Simulation summary

We ran PET-OMAD-S (machine-learned potential) on a (0001) slab of quartz-type germanium dioxide (d_slab = 9.5 Å) and found that its surface energy per unit area is 0.65 J m⁻².
We ran DFT (PBEsol) on a (001) slab of orthorhombic sodium tetrafluoroborate (d_slab = 13.8 Å) (remark: doubtful: it includes the strain energy of another functional's geometry) and found that its surface energy per unit area is 0.12 J m⁻².
When the (110) surface of Ti2Ag (I4/mmm) (4.0 Å film) is calculated with DFT-LDA, the surface energy per unit area is 2.02 J m⁻².
When a (010) slab of W₂Si₃Ge (Amm2, No. 38) (d_slab = 6.9 Å) is calculated with SevenNet-0 (machine-learned potential), the surface energy per unit area is 1.16 J m⁻².
We ran DFT (PBEsol) on a (001) slab of yttrium niobate (P2/c, No. 13) (d_slab = 10.5 Å) and found that its surface energy per unit area is 1.02 J m⁻².
We ran r2SCAN meta-GGA on the (110) surface of TiVGe2Si2 (F222) (6.3 Å film) (remark: doubtful: it includes the strain energy of another functional's geometry) and found that its surface energy per unit area is 1.58 J m⁻².
We ran DFT (PBEsol) on a (100) slab of LaSbTe (P4/nmm, No. 129) (d_slab = 6.6 Å) (remark: doubtful: it includes the strain energy of another functional's geometry) and found that its surface energy per unit area is 0.98 J m⁻².
We ran PBEsol+D3(BJ) on a (110) slab of tetragonal germanium disulfide (I4̄2d, No. 122) (d_slab = 9.8 Å) (remark: doubtful: it includes the strain energy of another functional's geometry) and found that its surface energy per unit area is 0.81 J m⁻².
We ran RPBE on a (101̄1) slab of BaCd₂P₂ (P3̄m1, No. 164) (d_slab = 3.4 Å) (remark: doubtful: it includes the strain energy of another functional's geometry) and found that its surface energy per unit area is 0.33 J m⁻².
When a (010) slab of silica (Cc, No. 9) (d_slab = 13.1 Å) is calculated with DFT (PBEsol), the surface energy per unit area is 1.86 J m⁻². Measurements on SiO2 (phase not stated) find a mean surface energy of 0.3 J/m².
We ran PET-OMat-S (machine-learned potential) on the (001) surface of PtNi3 (C2/c) (5.5 Å film) and found that its surface energy per unit area is 2.21 J m⁻².
We ran DFT (PBE) on a (001) slab of clinopyroxene magnesium metagermanate (d_slab = 7.7 Å) and found that its surface energy per unit area is 1.23 J m⁻².
When a (101̄0) slab of MoCrC₂ (P3̄m1, No. 164) (d_slab = 9.7 Å) is calculated with DFT (PBE) (remark: doubtful: it includes the strain energy of another functional's geometry), the surface energy per unit area is 2.12 J m⁻².
When a (111) slab of Sr₂CoH₆ (Fm3̄m, No. 225) (d_slab = 4.3 Å) is calculated with DFT (PBE), the surface energy per unit area is 0.50 J m⁻².
When a (010) slab of TiCrO₄ (Cmmm, No. 65) (d_slab = 9.7 Å) is calculated with DFT (PBE), the surface energy per unit area is 0.50 J m⁻².
We ran DFT (PBEsol) on a (001) slab of Ru₂GaBi (P2₁, No. 4) (d_slab = 10.1 Å) and found that its surface energy per unit area is 1.01 J m⁻².
When a (001) slab of TiAu₂ (I4/mmm, No. 139) (d_slab = 16.9 Å) is calculated with PET-OMat-S (machine-learned potential), the surface energy per unit area is 1.57 J m⁻².
We ran DFT-LDA on a (112̄0) slab of Hg₂AsI (R3m, No. 160) (d_slab = 4.4 Å) and found that its surface energy per unit area is 0.16 J m⁻².
When a (110) slab of RuCoAl₂ (P4/mmm, No. 123) (d_slab = 10.3 Å) is calculated with LDA (VWN) (remark: doubtful: it includes the strain energy of another functional's geometry), the surface energy per unit area is 2.61 J m⁻².
When a (010) slab of Be₃ZnSTeSe₂ (Cm, No. 8) (d_slab = 11.4 Å) is calculated with DFT-LDA (remark: doubtful: it includes the strain energy of another functional's geometry), the surface energy per unit area is 1.06 J m⁻².
We ran DFT-LDA on a (111) slab of fluorite-type nickel disilicide (d_slab = 12.6 Å) (remark: doubtful: it includes the strain energy of another functional's geometry) and found that its surface energy per unit area is 1.28 J m⁻².
We ran AM05 on a (112̄0) slab of Cd₅S₄Se (R3m, No. 160) (d_slab = 6.2 Å) (remark: doubtful: it includes the strain energy of another functional's geometry) and found that its surface energy per unit area is 0.43 J m⁻².
We ran DFT (PBE) on the (10-10) surface of AlCu (R-3m) (5.6 Å film) and found that its surface energy per unit area is 1.05 J m⁻².
We ran PET-MAD-S 1.6 (machine-learned potential) on a (112̄0) slab of Li₂Pt (P6/mmm, No. 191) (d_slab = 8.3 Å) and found that its surface energy per unit area is 0.90 J m⁻².
When the (100) surface of RuB2 (Pmmn) (7.1 Å film) is calculated with r2SCAN meta-GGA, the surface energy per unit area is 2.71 J m⁻².
When a (100) slab of Mg₃Zn₂O₅ (C2/m, No. 12) (d_slab = 8.6 Å) is calculated with PBE+U (remark: doubtful: it includes the strain energy of another functional's geometry), the surface energy per unit area is 2.55 J m⁻².
When a (112̄0) slab of CaMgTe₂ (P3m1, No. 156) (d_slab = 7.1 Å) is calculated with DFT (PBEsol), the surface energy per unit area is 0.33 J m⁻².
When a (100) slab of strontium lanthanum gallate (I4mm, No. 107) (d_slab = 3.8 Å) is calculated with DFT (PBEsol), the surface energy per unit area is 0.93 J m⁻².
We ran DFT (PBE) on a (112̄0) slab of SnGeSSe (R3m, No. 160) (d_slab = 4.0 Å) (remark: doubtful: it includes the strain energy of another functional's geometry) and found that its surface energy per unit area is 0.23 J m⁻².
When a (112̄0) slab of Sc₂Ni₂SnTe (R3m, No. 160) (d_slab = 4.3 Å) is calculated with DFT-LDA (remark: doubtful: it includes the strain energy of another functional's geometry), the surface energy per unit area is 1.50 J m⁻².
We ran optB88-vdW on a (112̄0) slab of B₂NP (R3m, No. 160) (d_slab = 7.3 Å) (remark: doubtful: it includes the strain energy of another functional's geometry) and found that its surface energy per unit area is 0.78 J m⁻².
We ran DFT (PBE) on a (010) slab of Pd₅PtGe₃ (Amm2, No. 38) (d_slab = 17.3 Å) (remark: doubtful: it includes the strain energy of another functional's geometry) and found that its surface energy per unit area is 1.31 J m⁻².